DFT results

compound; space group; system; functional; remark; energy ΔE above the bulk crystalline phase (T = 0 K) [eV per atom]; energy relative to bulk, normalised to the nominal surface area (T = 0 K) [J/m^2]
Os; P63/mmc; freestanding 1.9 nm thick membrane with (10-10) surface orientation, made, slab of 16 atomic layers cleaved to leave Os 0.79 Å above the underlying plane on each face; r2SCAN; "not checked against measurements; magnetic here, unlike the bulk, perhaps spuriously"; 0.337; 3.65